Compound, Symmetry, Functional, Remark, Formation energy [eV/atom]
Ba2Hg3Ga, Pmm2, AM05, -, -0.63
TaVN2, Pmn21, PBEsol, -, -0.86
ordered Sn0.4Si0.1Ge0.5, Imm2, optB88-vdW, -, 0.08
MgRhCu2, P4/mmm, RPA@r²SCAN, -, -0.19
CoPd2Al3, P-3m1, LDA, -, -0.76
Mg3Ga, Pm-3m, SCAN, -, -0.10
Ca2Mg2AsS2Cl, Imm2, PBEsol, -, -1.56
LaCoGe3, I4mm, PET-OMat-S (machine-learned potential), -, -0.62
Zr2FeZn3, R-3m, WC, doubtful: it includes the strain energy of another functional's geometry, -0.27
Pb5HgSe3Te3, P3m1, LDA, -, -0.36
AuAlTe2, I-42d, SevenNet-l3i5 (machine-learned potential), -, -0.34
LuGaAl2O6, R3m, MACE-MPA-0 (machine-learned potential), -, -2.90
CaYNO, P4/mmm, RPA@r²SCAN, -, -2.52
ScMoSnN, P-3m1, r²SCAN-L, -, -0.70
Hg2Be3S4Se, R3m, mBEEF, doubtful: it includes the strain energy of another functional's geometry, -0.57
ordered Cs0.4Li0.6I, C2/m, optB88-vdW, doubtful: it includes the strain energy of another functional's geometry, -1.73